Formula & Symmetry & System & Method & Result \\
\hline
Mn₅FePt₂Ni₈ intermetallic & P1̄ & - & GGA-PBEsol & longest distance from Ni to its first shell of neighbours 2.655 Å \\
IrCo₃Ni intermetallic & Imm2 & - & GGA-PBEsol & longest distance from Ni to its first shell of neighbours 2.553 Å \\
YNiS₃ (yttrium nickel sulfide) & Pnma & -1% biaxial strain in the (001) plane & GGA-PBEsol & longest distance from Ni to its first shell of neighbours 2.327 Å; strain normal to the (001) plane 2.430 % \\
NiPtTe₁₀ (nickel platinum telluride) & C2/m & +2% biaxial strain in the (001) plane & r2SCAN meta-GGA & longest distance from Ni to its first shell of neighbours 2.682 Å; strain normal to the (001) plane -1.374 % \\
NiAl₃ intermetallic & Pmmm & -0.8% biaxial strain in the (001) plane & r2SCAN meta-GGA & longest distance from Ni to its first shell of neighbours 2.763 Å; strain normal to the (001) plane 1.496 % \\
Ru₃Ni intermetallic & Pmm2 & +1.5% biaxial strain in the (001) plane & r2SCAN meta-GGA & longest distance from Ni to its first shell of neighbours 2.735 Å; strain normal to the (001) plane -1.114 % \\
Fe₃Pt₂Ni intermetallic & C2/m & at 9 GPa & GGA-PBEsol & longest distance from Ni to its first shell of neighbours 2.609 Å; change in volume -3.628 % \\
NiCu₄Si₂S₇ & C2 & at 3 GPa & r2SCAN meta-GGA & longest distance from Ni to its first shell of neighbours 2.252 Å; change in volume -3.167 % \\
Ni₄Hf₈As₃P & Cm & +0.75% biaxial strain in the (001) plane & r2SCAN meta-GGA & longest distance from Ni to its first shell of neighbours 3.004 Å; strain normal to the (001) plane -0.680 % \\
PtGe₃Ni₂Si₃ & Amm2 & - & r2SCAN meta-GGA & longest distance from Ni to its first shell of neighbours 2.780 Å \\